Computed values

We ran HSE06 on Zr on Y's site next to interstitial O in cubic Y2O3 [Ia-3] (charge 0, spin 1/2, on the Y site with 6 O at a mean 2.28 Å, about C1 symmetry, nucleus: Y with 7 O at 2.23 to 2.52 Å, 2.52 Å from the atom with the most spin) (remark: this charge is never the stable one; the isotropic part lacks core polarization) and found that its principal ⁸⁹Y hyperfine value (smallest in size) is 1.02 MHz, its principal ⁸⁹Y hyperfine value (middle in size) is 1.05 MHz and its principal ⁸⁹Y hyperfine value (largest in size) is -3.18 MHz.